Computed values

Mo(110), with half a layer of O in threefold hollows (2×1), surface Mo atom (bonded to O and 10 Mo, and to N of the adsorbate; 0.9 Å below the adsorbate-free surface's top heavy atom; one of 2 alike) beside reacted Hf(NMe2)4 (split into C6H18HfN3 (on Mo and O) and C2H6N (on Mo)), coverage 0.89 per nm² / RPBE ΔSCF on r²SCAN+rVV10 geometries (remark: its lab check passed, but had no case like this; other products may be lower) / Mo 3d5/2 XPS peak position on a Fermi-referenced binding-energy scale calibrated with one measured line 227.98 eV / Mo 3d5/2 core-level shift with respect to the substrate line 0.08 eV